Formula  Space group  System  Functional  Remark  Result
In3AsSb2  C2/m  Sn_Sb (next to 5 In and 1 Sb), 1 out of 8  DFT-HSE06  -  electronic density of states near the Fermi level (within about 0.4 eV) 0.304 states/eV per atom
AgMgKS2  P2/c  neutral S_Ag, 40-atom supercell  M08-HX  -  calculated energy gap between occupied and unoccupied states 3.326 eV; cell spin magnetic moment 1 μB; maximum local spin moment 0.324 μB
RuCoSrGe2  I-4m2  -  DFT-HSE06  doubtful: it includes the strain energy of another functional's geometry  ΔH_f -0.38 eV atom⁻¹
Mo3VS6Se2  P-6m2  Bi substituting for Mo (site 2 of 2), 1 in 9  r2SCAN+rVV10  doubtful: the moment doesn't fit the electron count, so bands are partly filled on this k-mesh  cell spin magnetic moment 3.098 μB; maximum local spin moment 1.073 μB
NdRu2Ge2  I4/mmm  (100) surface, 8.4 Å film  r2SCAN+rVV10  doubtful: it includes the strain energy of another functional's geometry  γ_surf 2.23 J m-2
Pd2Ge  P31m  -  r2SCAN+D3(BJ)-ATM  -  electronic density of states near the Fermi level (within about 0.4 eV) 0.221 states/eV per atom
AlRuMnTi  F-43m  -  DFT-PBEsol  -  electronic density of states near the Fermi level (within about 0.4 eV) 0.831 states/eV per atom; spin polarization near E_F -77.51 %; maximum local spin moment 2.018 μB
Al3Ir  P63/mmc  Sn_Ir, 25% Sn substitution  DFT (LDA)  -  electronic density of states near the Fermi level (within about 0.4 eV) 0.226 states/eV per atom